DFT results

tetragonal Zr3Fe (space group P4/mmm, No. 123) was studied in DFT (LDA), where its N(E) within ~0.2 eV of E_F equals 1.113 states/eV per atom, its average Fermi velocity equals 3.197 10⁵ m/s, its spin polarisation in the vicinity of the Fermi level equals -0.53 % and its maximum site-projected spin moment equals 0.872 μ_B.
MoRu2Al (space group P4/mmm) was studied in DFT (LDA), where its N(E) within ~0.2 eV of E_F equals 0.586 states/eV per atom and its average Fermi velocity equals 4.901 10⁵ m/s.